Q: What does r2SCAN meta-GGA give for an O atom (bonded to 1 Ga and 3 Zn; 2.87 Å from the defect) at an O vacancy holding two H (charge +2; as one H on metal and a hydroxyl; the missing O was bonded to 3 In and 1 Zn; nearest metals Zn at 1.7 Å, In at 2.2 Å, In at 2.3 Å, In at 2.5 Å and Zn at 3.0 Å) in amorphous-phase InGaZnO$_4$ (remark: such values missed their lab check; a learned potential made the glass; the sign means little, as η is near 1)?
A: The quadrupole coupling C_Q of ¹⁷O is 1.87 MHz and the field-gradient asymmetry η is 0.99.